Compound	Symmetry	Theory	Refractive index perpendicular to the c axis at 589 nm	Refractive index along the c axis at 589 nm
KPbSb	P63mc	r2SCAN+rVV10 shifted to the HSE06 gap	4.85	2.91